| formula | system | functional | remark | ²⁷Al Fermi contact coupling A$_{iso}$ [MHz] | axial part b of the aluminum-27 hyperfine interaction (A∥ = A$_{iso}$ + 2b) [MHz] |
|---|---|---|---|---|---|
| w-aluminum nitride | Hf$_\text{Al}$-Ti$_\text{Al}$ associate, charge 0, spin 1, about C1 symmetry, nucleus: Al with 4 N at 1.87 to 1.90 Å, 5.32 Å from the atom with the most spin | PBEsol on HSE06 geometries | the isotropic part lacks core polarization | 13.5 | 0.70 |